{"compound": "monoclinic C10H12ClNO3", "space_group": "P21, No. 4", "method": "r²SCAN+rVV10", "elastic constant (C44) [GPa]": 9.3, "elastic constant (C55) [GPa]": 14.5, "elastic constant (C66) [GPa]": 6.1, "elastic constant (C15) [GPa]": 5.5, "elastic constant (C25) [GPa]": -1.7, "elastic constant (C35) [GPa]": 10.9}